DFT results

At the r²SCAN+rVV10 level, ordered Sr0.5Ca0.5Sn2Se3 in C2/m (remark: doubtful: it includes the strain energy of another functional's geometry) shows a ΔE_mix vs. Immm CaSn2Se3 and Immm SrSn2Se3 of -0.522 meV per atom.